Crystal, Symmetry, System, Method, Remark, Log10 of the vacancies per host atom needed to trap half of the Ar (100 °C), Log10 of the vacancies per host atom needed to trap half of the Ar (400 °C), Log10 of the vacancies per host atom needed to trap half of the Ar (800 °C)
NiAl, Pm-3m, Ar trapped at a vacancy of Al, RPBE on rescaled r2SCAN geometries, "not checked against measurements; the small cell strains the interstitial, raising its energy; the lone vacancy reconstructs, with one Ni atom moved from its own site to a site of Al", -69.0, -37.8, -23.3